Simulation summary

## baddeleyite-type HfO2, Zr-C pair (Zr_Hf–C_O), charge +1, spin 1/2, on the O site with 3 Hf at a mean 2.08 Å, about C1 symmetry, nucleus: O with 3 Hf at 2.04 to 2.10 Å, 2.75 Å from the atom with the most spin
HSE06 hybrid DFT results
¹⁷O Fermi contact term: -11.3 MHz
¹⁷O dipolar hyperfine coupling T (A∥ = a_iso + 2T): -4.41 MHz
quadrupolar coupling constant χ of oxygen-17: -0.90 MHz
quadrupole asymmetry parameter: 0.89
local spin population from Voronoi analysis: 0.028 electrons
s-projected spin magnetization within the atom's PAW sphere: 0.001 electrons

## clean Ta(110), surface Ta atom (bonded to H and 10 Ta; 0.1 Å above the adsorbate-free surface's top heavy atom) beside reacted AlMe2Cl (split into C2H5Al (on Ta), H (on Ta) and Cl (on Ta)), areal coverage of 0.81 per square nanometer
RPBE ΔSCF on r2SCAN+rVV10 geometries results
remark: its lab check passed, but had no case like this; other products may be lower
E_B(Ta 4f7/2) (E_F = 0, calibrated to one experimental line): 22.16 eV
Ta 4f7/2 core-level shift with respect to the substrate line: 0.59 eV